Calculated properties

r2SCAN (VASP, on a learned potential's structure, cutoff ev: 450, mesh ang: 45, semicore: True) run on Mo Σ5(210) STGB finished: boundary energy = 2.248 J/m²
r²SCAN run on Cu Σ5(210) STGB finished: boundary energy = 1.01 J/m², excess volume = 0.339 Å, specific resistance = 0.141 fΩ m²
r²SCAN run on a (10-15) grain boundary in Ru, second form finished: boundary energy = 1.896 J/m², excess volume = 0.268 Å